Computed values

orthorhombic SiO2(010) surface (Pna21), 17.8-Å-thick slab; DFT (r2SCAN); E_vac − E_CBM 3.7 eV; vs experimental value: SiO2 (amorphous): electron affinity 0.9 eV (300 K, approximate)
MgZnO2 (Pmc21), (010) surface, 16.8 Å film; HSE06@PBE; E_vac − E_CBM 3.2 eV
Cs2HfCl6 (Fm-3m), (111) surface, 6.0 Å film; DFT (PBEsol); E_vac − E_CBM 2.6 eV
wurtzite CuCl(11-20) surface, 5.7-Å-thick slab; PBE+D3(BJ); E_vac − E_CBM 3.4 eV
tetragonal Pb5S4Se(100) surface (I4/mmm), 4.2-Å-thick slab; hybrid DFT (HSE06); E_vac − E_CBM 2.9 eV
wurtzite InAs (P63mc), (10-10) surface, 18.7 Å film; DFT (PBEsol); E_vac − E_CBM 4.6 eV; vs experimental value: InAs (cubic, F-43m): electron affinity 4.9 eV
orthorhombic SnGeS2 (Pmc21), ultrathin sheet, 1 monolayer; rVV10 (remark: doubtful); E_vac − E_CBM 3.3 eV
orthorhombic CsO3Cl(100) surface (Pmn21), 16.4-Å-thick slab; HSE06@PBE; E_vac − E_CBM 0.8 eV
monoclinic HfNbNO3(100) surface (P21), 14.9-Å-thick slab; PBE0@PBE; E_vac − E_CBM 3.4 eV
Bi2Te2Se (R-3m), sheet, 1 layer; DFT (LDA); E_vac − E_CBM 4.7 eV
γ-P3N5(100) surface, 5.2-Å-thick slab; LAK; E_vac − E_CBM 4.7 eV
rhombohedral K2ClBr(10-10) surface (R-3m), 5.1-Å-thick slab; DFT (LDA); E_vac − E_CBM 1.9 eV
monoclinic SnPtSSe3 (Pm), ultrathin sheet, 1 monolayer; DFT (PBEsol) (remark: doubtful); E_vac − E_CBM 4.5 eV
alpha-cristobalite-like CO2(100) surface (P41212), 10.2-Å-thick slab; DFT (PBE); E_vac − E_CBM 4.2 eV
wurtzite ZnTe(10-10) surface, 11.3-Å-thick slab; WC; E_vac − E_CBM 3.7 eV; vs experimental value: ZnTe (F-43m): electron affinity 3.5 eV (300 K)
trigonal In2SeS (P-3m1), ultrathin sheet, 2-layer stack; HSE06@PBE; E_vac − E_CBM 4.6 eV
PbSe, (001)-cut slab, about 9 Å thick, with barium in place of the outermost lead; WC; E_vac − E_CBM 2.4 eV
Cr4SO3Br4, sheet; DFT (LDA) (remark: doubtful); E_vac − E_CBM 5.1 eV
α-quartz GeO2(0001) surface, 5.7-Å-thick slab; PBE+D3; E_vac − E_CBM 6.2 eV
InAlN2 (P3m1), (11-20) surface, 9.9 Å film; HSE06@PBE; E_vac − E_CBM 4.0 eV
trigonal Sn2GeSi(11-20) surface (P3m1), 4.2 Å layer with hydrogen surface passivation; DFT (r2SCAN); E_vac − E_CBM 2.9 eV
β-GaAlO3(100) surface, 5.9-Å-thick slab; WC; E_vac − E_CBM 4.2 eV
HfO2, (101)-cut slab, about 9 Å thick, with sulfur in place of the outermost oxygen; DFT (PBE); E_vac − E_CBM 4.8 eV
BaPSe3 (P21/c), (010) surface, 8.1 Å film; HSE06@PBE (remark: doubtful: the step to a band edge, which was taken from another method's bands, may not hold here); E_vac − E_CBM 4.3 eV
orthorhombic ZrGeO4(010) surface (Cmmm), 6.7-Å-thick slab; HSE06@PBE; E_vac − E_CBM 5.2 eV
rocksalt TlBr(001) surface (Fm-3m), 6.8-Å-thick slab; optB88-vdW; E_vac − E_CBM 2.5 eV
Sb2SSeTe, ultrathin sheet; PBE0@PBE (remark: doubtful); E_vac − E_CBM 3.9 eV
Li4NH, (001)-cut slab, about 10 Å thick, with sodium in place of the outermost lithium; BLYP; E_vac − E_CBM 0.8 eV
rhombohedral WSSe (R3m), ultrathin sheet, 1 monolayer; r2SCAN+rVV10 (remark: doubtful); E_vac − E_CBM 3.3 eV
monoclinic BiSbGa2Te6 (Pm), ultrathin sheet, 1 monolayer; PBE+D3(BJ) (remark: doubtful); E_vac − E_CBM 4.5 eV
GaSb(110) surface, 13.0-Å-thick slab; hybrid DFT (HSE06); E_vac − E_CBM 3.8 eV; vs experimental value: electron affinity 4.06 eV (single crystal, (110) face, photoelectric threshold minus gap)
monoclinic Sb6Se2Te7 (C2/m), ultrathin sheet, 2-layer stack; hybrid DFT (HSE06); E_vac − E_CBM 4.3 eV